rhodium aluminide (space group Pm-3m, No. 221), free-standing (110) slab, 2.32 nm thick,, 11-atomic-layer-thick film; r2SCAN; optimized spacing between layers 1 and 2, counted from the top surface 2.110 Å; optimized spacing between layers 2 and 3, counted from the top surface 2.104 Å; optimized spacing between layers 3 and 4, counted from the top surface 2.107 Å